[LAK on r²SCAN geometries] amorphous InGaZnO4 of low density (4.75 g/cm³), H atom (neighbours Ga at 1.53 Å (which has 3 O); nearest O at 2.75 and 2.85 Å) at an O vacancy holding one H (charge -1; as H on metal; the missing O was bonded to 1 In, 1 Ga and 1 Zn; nearest metals In at 2.0 Å, Zn at 2.0 Å, Ga at 2.0 Å, Ga at 3.0 Å and Zn at 3.7 Å) (remark: such values missed their lab check, which had only other elements; a learned potential made the glass; it may ionize in a larger cell; metals trap two of the electrons, and in HSE06 such forms are almost never as stable as charge +1): ²H QCC (C_Q) = 0.087 MHz, quadrupolar asymmetry = 0.06